{"formula": "KNaTeO3", "sg": "P3", "xc": "DFT (PBEsol)", "mean atomic volume [Å^3/atom]": 17.3}
{"formula": "Al2PAs", "sg": "R3m", "case": "H_i^{0}, supercell size: 28 atoms, reference: pure elements", "xc": "DFT (PBEsol)", "E_form [eV]": 1.77}
{"formula": "In2GaSe3", "case": "two-dimensional crystal", "xc": "HSE06@PBE", "electron affinity (EA) [eV]": 3.92}
{"formula": "TaNbAsP", "sg": "Imm2", "xc": "PET-MAD-S 1.6 (machine-learned potential)", "remark": "without LO-TO splitting", "ω_max(Γ) [cm⁻¹]": 356}
{"formula": "15R-SiC", "sg": "R3m", "case": "neutral Si-on-C antisite (site 3 of 5), 40-atom cell", "xc": "DFT-LDA", "average displacement of first-nearest-neighbor atoms away from the defect site [angstrom]": 0.230, "largest displacement of a host atom [angstrom]": 0.308}
{"formula": "BGaAlP3", "sg": "Imm2", "xc": "DFT (r2SCAN)", "remark": "doubtful: it includes the strain energy of another functional's geometry", "formation enthalpy [eV/atom]": -0.35}
{"formula": "MgRuO3", "sg": "R3c", "xc": "DFT-LDA", "net spin moment [μB per atom]": 0.00}
{"formula": "TiSn2S3Se3", "sg": "P3m1", "case": "Bi_Sn (next to 3 S and 3 Se), 12.5% Bi-doped", "xc": "r²SCAN+D3(BJ)", "cell length a [angstrom]": 3.672, "c [angstrom]": 18.10, "average distance from the dopant site to its 6 nearest neighbors [angstrom]": 2.739, "relative change in volume per atom [%]": 1.087}
{"formula": "LuNiBi", "sg": "I-4m2", "case": "Te_Bi, -1% (001) epitaxial strain, dopant fraction 1/8", "xc": "PET-OMAD-S (machine-learned potential)", "substitution energy [eV]": -0.51}
{"formula": "L10 MgIn", "case": "(110) slab, 13.9 Å thin film", "xc": "DFT-LDA", "surface energy γ [J/m^2]": 0.69}
{"formula": "HfZrCrN3", "sg": "P3m1", "case": "N_i^{0}, cell size N_atoms = 36", "xc": "DFT (r2SCAN)", "DOS near EF (about ±0.4 eV) [states/eV per atom]": 0.233, "DOS spin polarization near EF [%]": 6.07, "total spin magnetic moment of the cell [μB]": 0.774, "highest spin magnetic moment among all atomic sites [μB]": 2.291}
{"formula": "TiMoSi2", "sg": "P-6m2", "xc": "PET-OMat-S (machine-learned potential)", "lowest optical phonon frequency at Γ (imaginary shown as negative) [cm⁻¹]": 176.7}
{"formula": "GaAlSb2", "sg": "Pmc21", "case": "(010) slab, 15.2 Å thin film", "xc": "SevenNet-0 (machine-learned potential)", "surface energy γ [J/m^2]": 0.43}
{"formula": "tungsten diselenide", "sg": "P63/mmc", "case": "Vac_Se^{0}, -4.5% biaxial (0001) strain, 24-atom supercell, Se-rich conditions", "xc": "optB88-vdW", "remark": "doubtful: it includes the strain energy of another functional's geometry", "E_form [eV]": 1.70}
{"formula": "Mg6SbAs3", "sg": "Cm", "xc": "DFT (r2SCAN)", "ω_max(Γ) of the simulation cell [cm⁻¹]": 345.2, "mixing energy relative to Mg3Sb2 and Mg3As2 in the P-3m1 structure [meV/atom]": 18.25}
{"formula": "TiMoSe2Te2", "sg": "P3m1", "case": "Vac_Ti^{0}, cell size N_atoms = 24", "xc": "rev-vdW-DF2", "DOS near EF (about ±0.4 eV) [states/eV per atom]": 0.327}